compound; space group; case; experiment; method; remark; result
ScTiB4; Pmmm; -; -; r²SCAN; -; "density 4.07 g/cm³; energy above competing phases 17 meV/atom; cohesive energy 6.57 eV/atom; states at Fermi level 0.22 per eV per atom"
CsPbF3; #46; -; -; r2SCAN+rVV10; -; magnetic moment 0.00 μB per atom
Gd2Si2O7; P-1; -; -; HSE06; without scattering by spins; lattice thermal conductivity in its best direction at 300 K by the Boltzmann equation in HSE06 1.84 W/(m K)
Pd5CuHg3; #65; -; -; r²SCAN; -; formation energy -0.18 eV per atom
Ca3Sc4O8; #12; -; -; r²SCAN; -; "contrast of the reflectance between polarisations at 633 nm 34 points; mean ε2 of the transitions between bands from 800 to 2500 nm 8.8; mean absorption of a small sphere in water from 700 to 1350 nm 37.3 μm² per μm³; mean absorption of a small sphere in water from 400 to 700 nm 10.6 μm² per μm³"
CaLuHf2N4; #74; -; -; r²SCAN; -; "least plasma energy over polarisations 4.78 eV; ratio of the second-greatest to the greatest of the three principal plasma energies 0.99; share of sunlight that a flat surface absorbs 48 %; transmittance of daylight through a film 10 nm thick 94 %; plasmonic quality −ε1/ε2 at 633 nm 0.00; reflectance at 633 nm 3 %"
IrSi3As3; Cm; -; -; r2SCAN, at 300 K with vibrations; -; volume at 300 K with vibrations by r2SCAN 18.67 Å³ per atom
Sr2Bi2O5; Pnma; -; -; HSE06; -; magnetic moment 0.00 μB per atom
LiPdH2; #123; -; -; PBEsol; -; "density 6.26 g/cm³; energy above competing phases 40 meV/atom; states at Fermi level 0.19 per eV per atom"
Ag2Ti4O9(10-14); #165; -; -; r²SCAN; -; surface energy 0.91 J/m²
CuZnPt2O4; #10; temperature: 300; -; Boltzmann equation in PET-MAD, on a structure that the potential relaxed and DFT didn't; -; "share of the lattice thermal conductivity that is tunnelling between modes at 300 K by the Boltzmann equation in a learned potential 1.38 %; share of the heat-carrying phonons' scattering that is by four-phonon collisions at 300 K by the Boltzmann equation in a learned potential 12.7 %; free path beyond which half of the heat is carried at 300 K by the Boltzmann equation in a learned potential 49.9 nm; lattice thermal conductivity along a at 300 K by the Boltzmann equation in a learned potential 10.16 W/(m K); lattice thermal conductivity along b at 300 K by the Boltzmann equation in a learned potential 15.95 W/(m K); lattice thermal conductivity along c at 300 K by the Boltzmann equation in a learned potential 15.30 W/(m K)"
TaVO4; #109; -; -; r2SCAN+U; -; theoretical least direct gap 1.36 eV
Be19CrO20; P42/mmc; -; -; r2SCAN+U; -; "largest atomic moment 2.74 μB; magnetisation 0.00 T; lead of parallel spins over the best other order -528 meV per magnetic atom"
AlSnO2(BO3); #36; -; -; r²SCAN; -; "density 4.84 g/cm³; energy above competing phases 203 meV/atom; cohesive energy 5.72 eV/atom"
K6CdTl6Pb6; R-3; (3-2-12) surface; -; r²SCAN; perhaps lowered by a distortion; surface energy 0.24 J/m²
ThRu3C; Pm-3m; -; -; r2SCAN+rVV10, with independent particles; -; "film's extinction coefficient k at 365 nm 2.04; film's refractive index n at 365 nm 3.82"
Ra3Ba4AcCoHf7O24; #143; -; -; r²SCAN; -; formation energy -3.45 eV per atom
hexagonal WSi2; #180; -; "WSi2 (C11b, I4/mmm): linear thermal expansion coefficient 8.28 10⁻⁶/K; WSi2 (tetragonal, I4/mmm): linear thermal expansion coefficient 7.5 10⁻⁶/K (single crystal, in the basal plane, 293 to 1073 K)"; a learned potential, quasi-harmonic to first order, on a structure that the potential relaxed and DFT didn't; -; "mean linear thermal expansion at 300 K by a learned potential 7.3 10⁻⁶/K; mean linear thermal expansion from 300 to 1000 K by a learned potential 8.1 10⁻⁶/K; mean Grüneisen parameter at 300 K by a learned potential 1.88; thermal pressure coefficient at 300 K by a learned potential 4.97 MPa/K; thermal expansion along a at 300 K by a learned potential 8.5 10⁻⁶/K; thermal expansion along b at 300 K by a learned potential 8.5 10⁻⁶/K"
InNb6N3; #194; spin-orbit: if heavy; -; linear response in r2SCAN; -; electron-phonon coupling λ 0.81
ZnAlGeN3; #21; temperature: 300; -; r²SCAN; -; "lattice thermal conductivity along c at 300 K by the Boltzmann equation in r2SCAN 66.20 W/(m K); rise in the lattice thermal conductivity in r2SCAN at 300 K with one isotope of each element 11.0 %"
YCd2ZnP3; #194; -; -; PBEsol; -; theoretical band gap 0.67 eV
KScVO4F; Pna21; temperature: 300; -; Boltzmann equation in r2SCAN; -; "mean width of the phonons, as a share of their frequency, at 300 K by the Boltzmann equation in r2SCAN 4.40 %; share of the lattice thermal conductivity that is tunnelling between modes at 300 K by the Boltzmann equation in r2SCAN 61.61 %"
CaRe2O8; #198; -; CaRe2O8 (phase not stated): density 4.94 g/cm³; r²SCAN; -; "density 4.02 g/cm³; energy above competing phases 6 meV/atom; cohesive energy 5.78 eV/atom"
LuInN2(10-14); #166; -; -; r2SCAN+rVV10; -; surface energy 1.35 J/m²
Ca2CrNbO6; #14; -; -; r2SCAN+U; -; volume 11.5 Å³ per atom
CsRbCdSnTe4; P-42c; -; -; r2SCAN+rVV10; -; magnetic moment 0.00 μB per atom
In2B3Se3; P-1; temperature: 300; -; r²SCAN; -; "mean lattice thermal conductivity with one isotope of each element at 300 K by the Boltzmann equation in r2SCAN 0.77 W/(m K); share of the heat-carrying phonons' scattering that is by four-phonon collisions at 300 K by the Boltzmann equation in r2SCAN 12.7 %; free path beyond which half of the heat is carried at 300 K by the Boltzmann equation in r2SCAN 43.6 nm"
BeSeO4; I-4; temperature: 300; -; r2SCAN+rVV10; -; "lattice thermal conductivity in its best direction at 300 K by the Boltzmann equation in r2SCAN 20.52 W/(m K); mean lattice thermal conductivity with one isotope of each element at 300 K by the Boltzmann equation in r2SCAN 19.80 W/(m K); share of the heat-carrying phonons' scattering that is by four-phonon collisions at 300 K by the Boltzmann equation in r2SCAN 16.3 %; free path beyond which half of the heat is carried at 300 K by the Boltzmann equation in r2SCAN 41.4 nm; lattice thermal conductivity along a at 300 K by the Boltzmann equation in r2SCAN 20.52 W/(m K); lattice thermal conductivity along b at 300 K by the Boltzmann equation in r2SCAN 20.52 W/(m K)"
Ta6O; #12; -; -; r2SCAN, intrinsic part, bands filled at 300 K; -; "spin Hall conductivity in r2SCAN with the spin along its own flow 200 ħ/e S/cm; spin Hall conductivity in r2SCAN -597 ħ/e S/cm"
Li6Mg2Ta5Sb5O30; #1; -; -; r2SCAN, static, by perturbation theory; -; "powder's static d 1.24 pm/V; static d for like polarisations in the best direction 2.58 pm/V"
YSi3O2; #164; -; -; r²SCAN; -; bulk modulus 119 GPa
PbBi3Te2; #164; -; -; r2SCAN+rVV10; -; magnetic moment 0.00 μB per atom